First-principles data

Li2Ge4S9 (Imm2)
functional: r2SCAN+D4
calculated direct band gap: 1.56 eV
calculated energy gap including spin-orbit interaction: 1.56 eV

GeNb2Te4 (P2_1/c)
functional: HSE
calculated direct band gap: 0.48 eV

ordered InSe0.25S0.75 (Pm)
functional: HSE
calculated direct band gap: 2.25 eV

calcium dicarbide (Pa-3)
functional: HSE
calculated direct band gap: 4.86 eV

chromium orthoborate (R-3c)
functional: HSE
calculated direct band gap: 4.61 eV

AgGaTeS (Pna2_1)
functional: HSE
calculated direct band gap: 1.65 eV

InGa3S4 (Pnma)
functional: HSE
calculated direct band gap: 2.56 eV

Li2Zn2Mo2O9 (P-3c1)
functional: HSE
calculated direct band gap: 3.57 eV
calculated energy gap including spin-orbit interaction: 3.54 eV
calculated density: 5.12 g/cm³
E_compound − E_competing phases: 126 meV/atom

HgIn2O4 (Fd-3m)
functional: HSE
calculated direct band gap: 1.73 eV

CoAl(BO3)2 (R-3)
functional: r²SCAN
calculated direct band gap: 2.27 eV

Mg2NbO2F3 (Pmn21)
functional: HSE
calculated direct band gap: 2.42 eV

CdBe4Te5 (P-4m2)
functional: HSE
calculated direct band gap: 2.38 eV

Mg6NbO8 (Cmme)
functional: HSE
calculated direct band gap: 1.60 eV

Zn2GeCl3F3 (Pna2_1)
functional: HSE
calculated direct band gap: 5.53 eV
calculated density: 2.73 g/cm³

niobium oxide phosphate (P4/nmm)
functional: HSE
calculated direct band gap: 5.28 eV
calculated energy gap including spin-orbit interaction: 4.99 eV
calculated density: 3.95 g/cm³
E_compound − E_competing phases: 22 meV/atom

Sb4B3N3Te3 (P3)
functional: HSE
calculated direct band gap: 0.35 eV